Calculated properties

TaPtSe2Te2 (space group Pm), sheet, 1 layer by r2SCAN+D3(BJ) → formation energy -0.37 eV/atom
Ga2S2Te (space group R-3m, No. 166) by r2SCAN+D3(BJ) → formation energy -0.51 eV/atom
ZrPt4Hg2Au2 (space group Imm2) by PBEsol → formation energy -0.21 eV/atom
ScCu4P2 (space group R-3m, No. 166) by PBEsol → formation energy -0.49 eV/atom